Relaxed structures from a DFT study of P on S's site at the S core of the 30° Shockley partial in ZnS (F-43m)

They can include metastable forms and reference structures, such as a clean host or a free molecule. Learned potentials proposed many of the starting structures, and made any amorphous part.

The defect in the dipole's cell (PS287Zn288, charge -1), relaxed in r2SCAN:
576
Lattice="20.4859 -18.6917 0.9476 19.2474 18.6917 -1.1336 0 0 15.2456" pbc="T T T"
Zn 12.667 9.67 -0.458
Zn 25.907 9.776 -0.525
S 12.69 12.033 -0.459
S 25.898 12.077 -0.489
S 21.558 5.836 -0.362
Zn 17.108 6.577 -0.361
Zn 23.736 6.643 -0.422
S 17.101 8.922 -0.397
S 23.715 8.958 -0.442
Zn 19.303 9.708 -0.393
S 19.314 12.044 -0.375
Zn 14.91 12.792 -0.388
Zn 21.522 12.845 -0.403
Zn 21.615 3.509 -0.276
S 21.545 15.174 -0.339
Zn 17.179 15.932 -0.301
S 24.029 -0.403 -0.072
Zn 19.609 0.388 -0.089
Zn 26.153 0.441 -0.103
Zn 12.981 0.309 -0.008
S 22.013 -3.5 0.092
Zn 17.561 -2.727 0.085
Zn 24.2 -2.742 0.117
S 15.413 -3.506 0.158
S 28.751 -3.448 0.222
S 13.273 -6.679 0.337
Zn 28.736 -5.837 0.311
Zn 11.065 -2.708 0.422
Zn 30.989 -2.783 0.541
Zn 8.873 -5.812 0.572
S 35.439 -3.55 0.627
S 8.806 -3.528 0.617
Zn 4.519 -2.709 0.743
S 4.574 -0.374 0.85
S 31.178 -0.405 0.807
S 37.768 -0.417 0.758
Zn 35.604 0.379 0.802
Zn 2.42 0.409 0.916
Zn 9.192 0.286 1.029
S 35.745 2.706 0.983
Zn 4.837 3.513 1.099
Zn 31.47 3.603 1.113
S 9.332 2.675 1.242
S 31.448 5.891 1.182
Zn 29.254 0.626 1.317
S 29.255 2.868 1.349
Zn 7.123 6.587 1.259
S 11.562 5.766 1.419
Zn 27.02 6.687 1.356
S 27.004 8.98 1.368
Zn 24.82 12.874 1.428
Zn 11.579 3.369 1.472
S 24.852 5.854 1.481
Zn 13.766 6.541 1.497
Zn 20.436 6.612 1.542
S 13.777 8.905 1.455
S 20.416 8.942 1.512
Zn 15.984 9.678 1.506
Zn 22.612 9.743 1.47
S 16.007 12.027 1.518
S 22.61 12.064 1.495
Zn 18.219 12.813 1.534
S 16.131 2.723 1.609
S 22.739 2.718 1.639
Zn 18.307 3.492 1.636
Zn 24.886 3.544 1.558
S 18.248 5.829 1.552
S 18.258 15.153 1.598
Zn 20.476 15.959 1.577
S 20.739 -0.398 1.832
S 27.327 -0.388 1.833
Zn 16.312 0.383 1.816
Zn 22.895 0.394 1.817
S 14.182 -0.39 1.88
S 23.08 -15.944 2.028
S 18.698 -3.502 2.003
S 25.36 -3.491 2.042
Zn 20.87 -2.731 1.986
Zn 18.707 -15.172 2.059
S 18.762 -12.843 2.127
S 25.373 -12.828 2.122
Zn 20.97 -12.051 2.103
S 20.985 -9.716 2.121
Zn 23.19 -8.944 2.129
S 16.551 -6.613 2.143
S 23.186 -6.6 2.093
Zn 18.73 -5.828 2.089
Zn 25.388 -5.847 2.132
Zn 14.195 -2.751 2.067
Zn 27.565 -2.756 2.09
Zn 14.412 -12.039 2.21
S 14.392 -9.74 2.245
S 27.621 -9.737 2.197
Zn 16.576 -8.924 2.163
S 29.848 -6.614 2.234
P 12.107 -3.568 2.236
Zn 29.837 -8.99 2.286
Zn 12.159 -5.804 2.254
Zn 9.964 -8.934 2.392
S 9.945 -6.657 2.443
Zn 32.074 -5.892 2.39
S 32.11 -3.526 2.449
Zn 34.352 -2.778 2.535
S 5.572 -3.504 2.635
Zn 7.808 -2.703 2.559
S 34.48 -0.429 2.697
Zn 32.353 0.425 2.736
Zn 38.878 0.392 2.672
S 1.311 -0.393 2.814
S 7.828 -0.391 2.769
Zn 5.709 0.402 2.757
Zn 34.698 3.522 2.898
S 5.928 2.748 3.006
S 32.482 2.731 3.003
Zn 8.204 3.432 3.125
Zn 30.351 6.682 3.104
S 8.219 5.812 3.174
Zn 28.119 3.641 3.267
S 28.143 5.921 3.25
Zn 10.447 6.539 3.308
S 10.454 8.918 3.258
Zn 25.908 9.777 3.282
S 25.899 12.079 3.324
S 12.767 2.68 3.417
S 14.913 5.808 3.415
Zn 23.736 6.643 3.39
S 17.102 8.923 3.415
S 23.716 8.959 3.371
Zn 12.667 9.671 3.354
Zn 19.304 9.709 3.419
S 12.69 12.034 3.353
S 19.315 12.044 3.437
Zn 14.91 12.793 3.424
Zn 21.523 12.846 3.408
S 26.01 2.744 3.47
Zn 14.952 3.452 3.492
Zn 21.615 3.51 3.536
S 21.558 5.836 3.45
Zn 17.109 6.579 3.451
S 21.547 15.175 3.474
Zn 17.18 15.932 3.51
S 19.447 2.719 3.556
S 10.908 -0.499 3.708
S 17.453 -0.396 3.738
S 24.029 -0.403 3.74
Zn 19.608 0.388 3.723
Zn 26.153 0.441 3.71
Zn 12.983 0.317 3.768
Zn 21.998 -15.168 3.937
S 22.013 -3.501 3.905
Zn 17.567 -2.728 3.91
Zn 24.2 -2.742 3.929
S 19.777 -15.965 3.958
S 22.061 -12.828 4.005
Zn 24.28 -12.059 4.026
Zn 17.681 -12.047 4.04
S 24.302 -9.709 4.038
Zn 19.876 -8.938 4.027
S 19.862 -6.608 3.996
S 26.525 -6.595 4.049
Zn 22.053 -5.839 3.991
S 15.423 -3.511 3.984
S 28.751 -3.448 4.033
S 15.48 -12.855 4.106
S 17.681 -9.726 4.063
Zn 26.518 -8.96 4.094
Zn 15.418 -5.816 4.051
Zn 28.736 -5.837 4.123
Zn 11.068 -2.751 4.096
Zn 13.291 -8.951 4.166
S 13.265 -6.671 4.162
S 11.081 -9.719 4.283
Zn 8.871 -5.815 4.348
S 35.439 -3.55 4.438
Zn 30.989 -2.783 4.352
S 8.832 -3.527 4.459
Zn 4.52 -2.707 4.552
S 31.178 -0.405 4.619
S 37.768 -0.417 4.569
Zn 35.604 0.38 4.614
S 4.579 -0.372 4.662
Zn 2.423 0.409 4.727
Zn 9.142 0.316 4.816
S 35.745 2.706 4.794
Zn 4.836 3.513 4.91
Zn 31.47 3.603 4.926
S 31.448 5.891 4.995
Zn 29.254 0.627 5.13
S 9.319 2.694 5.053
Zn 7.122 6.588 5.072
S 29.256 2.869 5.161
S 11.561 5.765 5.232
Zn 27.025 6.699 5.166
S 27.016 8.995 5.178
Zn 24.818 12.875 5.236
Zn 11.572 3.366 5.279
S 24.858 5.86 5.292
Zn 13.765 6.54 5.308
S 13.776 8.905 5.267
S 20.414 8.939 5.324
Zn 15.984 9.678 5.318
Zn 22.61 9.742 5.281
S 16.007 12.026 5.33
S 22.61 12.064 5.307
Zn 18.219 12.813 5.346
S 16.121 2.706 5.42
Zn 18.299 3.483 5.447
Zn 24.888 3.548 5.37
S 18.244 5.822 5.363
Zn 20.432 6.608 5.353
S 18.257 15.153 5.409
Zn 20.475 15.96 5.387
S 22.741 2.72 5.451
S 20.74 -0.398 5.644
S 27.327 -0.387 5.645
Zn 16.304 0.364 5.624
Zn 22.896 0.396 5.628
S 14.163 -0.414 5.689
S 23.081 -15.943 5.839
S 18.706 -3.505 5.824
Zn 20.877 -2.73 5.802
Zn 18.708 -15.173 5.87
S 18.763 -12.844 5.938
S 25.373 -12.828 5.934
Zn 20.971 -12.052 5.914
S 20.986 -9.716 5.931
Zn 23.191 -8.945 5.94
S 23.186 -6.601 5.904
Zn 18.737 -5.832 5.901
Zn 25.389 -5.847 5.943
S 25.361 -3.49 5.854
Zn 27.566 -2.756 5.902
Zn 14.245 -2.742 5.854
Zn 14.414 -12.042 6.024
S 27.621 -9.736 6.009
Zn 16.582 -8.93 5.975
S 16.557 -6.618 5.954
S 29.848 -6.613 6.046
S 14.396 -9.743 6.062
Zn 29.837 -8.99 6.098
Zn 12.167 -5.843 6.055
S 12.108 -3.565 6.07
Zn 9.977 -8.916 6.197
S 9.957 -6.624 6.248
Zn 32.074 -5.891 6.201
S 32.11 -3.526 6.261
Zn 34.352 -2.778 6.346
S 5.57 -3.503 6.449
Zn 7.796 -2.692 6.367
S 34.48 -0.429 6.508
Zn 32.353 0.425 6.547
Zn 38.878 0.392 6.483
S 1.312 -0.392 6.625
S 7.826 -0.384 6.584
Zn 5.703 0.405 6.576
Zn 34.699 3.521 6.71
S 32.482 2.732 6.815
S 5.926 2.75 6.82
Zn 8.199 3.437 6.942
Zn 30.352 6.689 6.914
S 8.217 5.814 6.989
Zn 28.12 3.645 7.078
S 28.145 5.927 7.061
Zn 10.446 6.539 7.121
S 10.454 8.918 7.07
Zn 25.909 9.774 7.094
S 25.899 12.079 7.134
S 12.763 2.668 7.227
S 14.91 5.802 7.226
Zn 23.736 6.643 7.2
S 17.101 8.92 7.226
S 23.717 8.959 7.182
Zn 12.667 9.671 7.165
Zn 19.302 9.707 7.23
S 12.689 12.033 7.164
S 19.314 12.043 7.248
Zn 14.909 12.792 7.235
Zn 21.521 12.845 7.219
S 26.011 2.747 7.281
Zn 14.95 3.446 7.303
Zn 21.612 3.508 7.347
S 21.558 5.834 7.261
Zn 17.107 6.575 7.262
S 21.544 15.174 7.285
Zn 17.178 15.932 7.32
S 19.444 2.715 7.366
S 10.922 -0.53 7.506
S 17.447 -0.401 7.549
Zn 19.605 0.384 7.533
Zn 26.154 0.443 7.521
S 24.029 -0.402 7.551
Zn 12.99 0.317 7.589
Zn 21.998 -15.168 7.749
S 22.017 -3.502 7.72
Zn 17.553 -2.73 7.71
Zn 24.203 -2.741 7.741
S 19.778 -15.965 7.769
S 22.061 -12.829 7.816
Zn 24.281 -12.059 7.839
S 24.302 -9.71 7.85
Zn 19.88 -8.94 7.839
S 19.865 -6.61 7.809
Zn 22.056 -5.84 7.803
S 15.391 -3.515 7.782
S 28.751 -3.448 7.845
S 15.482 -12.856 7.919
Zn 17.683 -12.05 7.851
S 17.684 -9.728 7.876
Zn 26.518 -8.96 7.907
S 26.525 -6.595 7.861
Zn 15.436 -5.828 7.859
Zn 28.736 -5.837 7.934
Zn 13.291 -8.944 7.969
S 13.264 -6.649 7.968
Zn 11.037 -2.731 7.989
S 11.081 -9.708 8.092
Zn 8.865 -5.827 8.168
S 35.438 -3.55 8.249
Zn 30.989 -2.782 8.164
S 8.833 -3.535 8.26
Zn 4.514 -2.706 8.364
S 31.177 -0.404 8.43
S 37.768 -0.417 8.38
Zn 35.604 0.378 8.424
S 4.574 -0.372 8.476
Zn 2.42 0.41 8.54
Zn 9.146 0.298 8.622
S 35.746 2.704 8.605
Zn 4.835 3.514 8.725
Zn 31.471 3.607 8.736
S 31.448 5.897 8.804
Zn 29.255 0.63 8.94
S 9.325 2.677 8.859
Zn 7.122 6.588 8.888
S 29.256 2.872 8.971
S 11.561 5.76 9.043
Zn 27.025 6.698 8.979
S 27.015 8.995 8.99
Zn 11.575 3.363 9.094
S 24.857 5.86 9.103
Zn 13.764 6.537 9.12
S 13.775 8.902 9.078
S 20.415 8.938 9.135
Zn 15.983 9.676 9.129
Zn 22.61 9.741 9.093
S 16.005 12.025 9.141
S 22.61 12.063 9.118
Zn 24.818 12.873 9.051
S 16.12 2.706 9.232
Zn 24.887 3.548 9.181
S 18.244 5.821 9.174
Zn 20.432 6.608 9.165
Zn 18.217 12.812 9.157
S 18.254 15.151 9.22
Zn 20.47 15.959 9.198
S 22.74 2.719 9.262
Zn 18.299 3.482 9.258
Zn 16.309 0.367 9.44
Zn 22.894 0.395 9.439
S 14.166 -0.413 9.505
S 20.736 -0.399 9.454
S 27.328 -0.386 9.456
S 18.692 -3.505 9.625
Zn 20.868 -2.731 9.609
S 23.079 -15.943 9.652
Zn 18.708 -15.173 9.682
S 18.764 -12.845 9.75
S 25.373 -12.828 9.747
Zn 20.972 -12.053 9.725
S 20.988 -9.717 9.743
S 23.188 -6.601 9.716
Zn 18.74 -5.832 9.711
S 25.363 -3.49 9.665
Zn 27.567 -2.755 9.714
Zn 14.259 -2.735 9.683
Zn 14.413 -12.035 9.832
S 27.62 -9.736 9.822
Zn 16.584 -8.932 9.786
Zn 23.192 -8.945 9.752
S 16.557 -6.617 9.765
Zn 25.39 -5.847 9.755
S 14.393 -9.733 9.867
Zn 29.836 -8.99 9.91
S 29.848 -6.614 9.857
Zn 12.164 -5.862 9.884
S 12.123 -3.579 9.862
Zn 9.976 -8.921 10.014
Zn 32.073 -5.892 10.013
S 9.955 -6.626 10.063
S 32.11 -3.526 10.072
Zn 34.352 -2.778 10.158
Zn 7.793 -2.69 10.183
S 5.571 -3.505 10.256
S 34.48 -0.429 10.319
Zn 38.875 0.392 10.295
S 1.308 -0.393 10.435
S 7.832 -0.389 10.395
Zn 5.709 0.401 10.386
Zn 32.353 0.425 10.358
Zn 34.699 3.52 10.519
S 5.929 2.746 10.631
S 32.482 2.732 10.624
Zn 30.353 6.689 10.727
Zn 8.206 3.422 10.754
S 8.219 5.804 10.8
Zn 28.12 3.646 10.89
S 28.145 5.928 10.873
Zn 10.446 6.536 10.932
S 10.453 8.915 10.881
Zn 25.909 9.774 10.909
S 25.898 12.078 10.946
S 12.765 2.665 11.041
S 14.91 5.801 11.037
Zn 23.736 6.643 11.012
S 17.1 8.919 11.037
S 23.717 8.959 10.993
Zn 12.666 9.67 10.976
Zn 19.301 9.707 11.041
S 12.689 12.032 10.975
Zn 14.909 12.792 11.047
Zn 21.52 12.844 11.031
S 26.011 2.747 11.092
Zn 14.951 3.445 11.118
S 21.558 5.834 11.073
Zn 17.107 6.575 11.073
S 19.312 12.042 11.059
S 21.539 15.173 11.093
Zn 17.178 15.932 11.133
S 19.444 2.715 11.178
Zn 21.612 3.508 11.159
S 10.923 -0.532 11.286
Zn 19.605 0.385 11.346
Zn 26.153 0.443 11.332
S 17.448 -0.399 11.363
S 24.029 -0.402 11.361
Zn 12.992 0.313 11.415
S 22.014 -3.501 11.525
Zn 17.556 -2.729 11.524
S 19.777 -15.965 11.582
Zn 21.997 -15.167 11.561
S 22.06 -12.828 11.629
Zn 19.88 -8.939 11.649
S 19.865 -6.609 11.619
Zn 22.056 -5.839 11.614
S 15.394 -3.515 11.594
Zn 24.201 -2.741 11.55
S 15.482 -12.857 11.724
Zn 24.28 -12.059 11.651
Zn 17.683 -12.049 11.662
S 17.684 -9.727 11.686
S 24.302 -9.709 11.663
Zn 26.518 -8.96 11.719
S 26.525 -6.595 11.673
Zn 15.437 -5.828 11.676
Zn 28.736 -5.837 11.746
S 28.752 -3.448 11.657
Zn 13.291 -8.944 11.784
S 13.266 -6.649 11.784
Zn 11.037 -2.728 11.798
S 11.082 -9.707 11.907
Zn 8.866 -5.827 11.993
Zn 30.99 -2.782 11.976
S 35.438 -3.551 12.061
S 8.832 -3.535 12.066
Zn 4.507 -2.706 12.17
S 31.178 -0.405 12.241
S 37.767 -0.417 12.192
Zn 35.603 0.38 12.236
S 4.571 -0.373 12.283
Zn 2.418 0.41 12.35
S 35.744 2.706 12.416
Zn 9.184 0.287 12.469
Zn 4.837 3.512 12.535
Zn 31.47 3.603 12.546
S 31.449 5.891 12.614
S 9.333 2.672 12.674
Zn 7.123 6.584 12.697
Zn 29.254 0.626 12.75
S 29.255 2.869 12.782
Zn 27.026 6.699 12.791
S 27.016 8.996 12.803
Zn 11.58 3.365 12.911
S 11.562 5.762 12.853
S 24.858 5.86 12.915
Zn 13.765 6.539 12.932
S 13.776 8.903 12.889
S 20.413 8.938 12.946
Zn 15.984 9.677 12.94
Zn 22.609 9.74 12.905
S 22.608 12.061 12.928
Zn 24.816 12.871 12.866
S 16.121 2.707 13.044
Zn 24.888 3.548 12.992
S 18.244 5.822 12.986
Zn 20.432 6.608 12.976
S 16.006 12.026 12.952
Zn 18.218 12.813 12.968
S 18.256 15.152 13.032
Zn 20.475 15.959 13.011
S 22.741 2.72 13.072
Zn 18.3 3.483 13.071
S 14.166 -0.413 13.321
S 20.739 -0.397 13.265
S 27.327 -0.387 13.266
Zn 16.307 0.367 13.257
Zn 22.896 0.396 13.25
S 18.701 -3.504 13.432
Zn 20.873 -2.73 13.418
S 23.08 -15.943 13.463
Zn 18.707 -15.172 13.494
Zn 20.97 -12.051 13.537
S 23.186 -6.6 13.527
Zn 18.737 -5.83 13.522
S 25.36 -3.49 13.476
Zn 27.566 -2.756 13.524
Zn 14.255 -2.74 13.51
S 18.762 -12.843 13.562
S 25.373 -12.829 13.557
Zn 14.415 -12.045 13.64
S 20.986 -9.716 13.556
S 27.621 -9.739 13.633
Zn 16.583 -8.929 13.597
Zn 23.19 -8.944 13.564
S 16.558 -6.616 13.578
Zn 25.388 -5.847 13.566
S 14.399 -9.747 13.67
Zn 29.836 -8.991 13.721
S 29.848 -6.614 13.668
Zn 12.167 -5.845 13.714
S 12.118 -3.567 13.651
Zn 9.978 -8.915 13.832
Zn 32.073 -5.892 13.824
S 9.957 -6.622 13.88
S 32.11 -3.526 13.884
Zn 34.352 -2.778 13.97
Zn 7.777 -2.694 13.992
S 5.555 -3.508 14.06
S 34.48 -0.43 14.131
Zn 38.877 0.392 14.106
S 1.31 -0.393 14.247
S 7.82 -0.393 14.203
Zn 5.704 0.402 14.193
Zn 32.353 0.425 14.17
Zn 34.698 3.522 14.332
S 5.93 2.747 14.441
S 32.482 2.731 14.436
Zn 30.351 6.682 14.536
Zn 8.209 3.419 14.565
S 8.22 5.803 14.61
Zn 28.119 3.64 14.701
S 28.144 5.922 14.684
Zn 10.446 6.537 14.743
S 10.454 8.916 14.692
S 14.912 5.806 14.848
S 12.768 2.67 14.853
S 26.01 2.744 14.903
Zn 14.951 3.449 14.93
S 19.447 2.719 14.989
S 10.906 -0.514 15.053
S 17.454 -0.395 15.173
S 19.777 -15.965 15.393
Zn 21.997 -15.167 15.372
S 22.06 -12.828 15.44
S 19.862 -6.607 15.432
Zn 22.053 -5.839 15.426
S 15.48 -12.855 15.539
Zn 24.28 -12.059 15.461
Zn 17.68 -12.047 15.474
S 17.681 -9.725 15.499
S 24.301 -9.709 15.473
Zn 26.518 -8.96 15.529
Zn 19.876 -8.937 15.462
S 26.525 -6.596 15.483
Zn 15.42 -5.814 15.487
Zn 13.295 -8.958 15.585
S 11.082 -9.718 15.716
